DFT results

Ni2Cu7Sn3 (P3m1), at 5 GPa by OFR2 -> density of states within about 0.4 eV of the Fermi energy 0.313 states/eV per atom
Sr₂LaRuO₆ (P1̄), cell parameters taken from Ba₂LaRuO₆ by HLE17 -> total magnetic moment per atom 0.30 μ_B/atom
Sn₃GeO₈ (Immm) by GGA-PBEsol -> calculated minimum direct energy gap 0.885 eV
Pb5S2SeTe2 (I4mm), at 6 GPa by PET-OMAD-S (machine-learned potential) -> cell volume per atom 26.7 Å^3/atom